formula & space group & case & method & remark & result \\
\hline
ordered GaP$_{0.5}$Sb$_{0.5}$(11-20) slab & R3m, rhombohedral & 8.3 Å film & PBE+D4 & - & valence band maximum below the vacuum level 4.85 eV \\
ordered AlP$_{0.4}$As$_{0.6}$ & R3m, rhombohedral & neutral V$_{\mathrm{P}}$ (site 1 of 2), 40-atom cell & DFT-r2SCAN & - & average outward relaxation of the first-neighbor shell around the defect -0.145 Å; maximum change in position of a host atom 0.479 Å \\
YSc4N5 & C2/m & (110) surface, 9.1 Å film & DFT-PBE & - & valence band maximum below the vacuum level 3.43 eV \\
arsenic tritelluride & C2/m, monoclinic & O$_{\mathrm{As}}$ (6-fold site), 12.5% O & PBE+D3(BJ) & - & lattice constant a 13.24 Å; b lattice parameter 4.071 Å; cell length c 10.01 Å; average of the 6 shortest interatomic distances from the doping site 2.866 Å; relative change in volume per atom -2.982 % \\
CoCu$_{3}$(001) slab & Cmcm, orthorhombic & 5.3 Å film & DFT-PBEsol & - & nearest-neighbor distance averaged over all atoms 2.409 Å; slab thickness between the outermost nuclei 3.517 Å; minimum nearest-neighbour distance 2.255 Å \\
Li2AuGa & F-43m & Al substituting for Ga, 1 in 8 & MACE-MPA-0 (machine-learned potential) & - & substitutional energy 0.05 eV \\
Au3Cd & Pm-3m & neutral Cd vacancy, 32-atom cell, Cd-rich & DFT-PBE & doubtful & ΔE$_{f}$ 0.80 eV \\
KTiS$_{2}$ & R-3m, rhombohedral & - & DFT-PBE & - & density of electronic states g(E) within roughly 0.2 eV on either side of the Fermi level 0.445 states/eV per atom; Fermi velocity averaged over the Fermi surface 1.961 10⁵ m/s; spin polarization near the Fermi level 59.69 %; maximum atom-resolved spin moment 0.674 μ_B \\
epsilon-tantalum mononitride & P-62m, hexagonal & Nb$_{\mathrm{Ta}}$ (3-fold site), 1 in 18 & DFT-PBEsol & - & density of electronic states g(E) within roughly 0.4 eV on either side of the Fermi level 0.112 states/eV per atom \\
Ga$_{2}$NAs(11-20) slab & R3m, rhombohedral & 5.5 Å film & DFT-PBE & - & calculated E$_{g}$ (direct) 0.646 eV \\
SrAl$_{4}$ & I4/mmm, tetragonal & - & DFT-r2SCAN & - & density of electronic states g(E) within roughly 0.2 eV on either side of the Fermi level 0.226 states/eV per atom \\
HfPtS$_{2}$Te$_{2}$ & Pm, monoclinic & Se$_{\mathrm{S}}$ (next to 1 Hf and 2 Pt), 1 in 8 & optB88-vdW & doubtful: it includes the strain energy of another functional's geometry & substitutional energy 0.31 eV \\